DFT results

InGaZnO4 (amorphous, quench rate = 3 K/ps), Zn atom (neighbours O at 1.95, 2.00 and 2.05 Å; H at 1.75 Å; nearest metal Ga at 2.94 Å; 1.75 Å from the defect) at an O vacancy holding one H (charge +1; as H on metal; the missing O was bonded to 3 In and 1 Zn; nearest metals Zn at 2.0 Å, In at 2.0 Å, In at 2.7 Å, In at 3.1 Å and Ga at 3.3 Å) by r²SCAN ΔSCF (remark: not checked against measurements; a learned potential made the glass; without the cell's charged background, about 0.2 eV higher per unit of positive charge) → Zn 2p XPS binding energy shift vs. the mean over Zn atoms in the defect-free film 0.14 eV